hafnium vanadium oxide HfVO4 (#14), (001) facet, film thickness 4.9 Å
functional: PBEsol+DMFT
calculated band gap: 0.6 eV